Calculated properties

Formula  Space group  Functional  Remark  Calculated band gap [eV]
C15H8Cl4N2O  P-1  HSE06  -  3.30
RbTaS3  P2_1/m  HSE06  -  1.51
Ti2Rh2Zn3  C2/m  r²SCAN  -  0.00
Cu4VCl6F  Cm  HSE06  -  1.07
ordered Cs0.5Na1.5U2MoO10  P-1  HSE06  -  3.66
K3PuNb2O9  P-3m1  HSE06  -  2.65
CsMgSb  P4/nmm  HSE06  -  1.34
PbSe2O5  P2_1/c  HSE06  -  4.54
ErAuO3  P2_1/m  HSE06  4f levels left out  2.62
SrYCuSeS2  Cmcm  HSE06  -  2.12
Ho2(C2O4)(HPO3)2·4H2O  P-1  HSE06  4f levels left out  5.62
Fr4PuO5  I4  HSE06  -  3.11
FrPtP  P2_1/c  r2SCAN+rVV10  -  0.00
NaSn2F5  P4_2/nbc  r²SCAN  -  3.85
K4U3NpO12  Im-3m  HSE06  -  3.08
LiCr2(PO4)3  Cc  r2SCAN+U  -  0.22